We ran r²SCAN+rVV10 on one Kr atom on free-standing pristine graphene (in its physisorption well) and found that its absolute height relative to the sheet midplane is 3.47 Å, its atoms-in-molecules (Bader) charge of the krypton atom is 0.00 e, its nearest-neighbour Kr(guest)–C(sheet) separation is 3.63 Å, its greatest distance by which a membrane atom is displaced is 0.03 Å and its net spin magnetic moment μ_s is 0.00 μ_B. We ran r²SCAN+rVV10 on one potassium atom on free-standing graphene with a single carbon vacancy whose 3 rim atoms are replaced by nitrogen (where the atom settles on the sheet) (remark: this method missed its lab check) and found that its d_⊥ from the sheet mid-plane is 2.18 Å.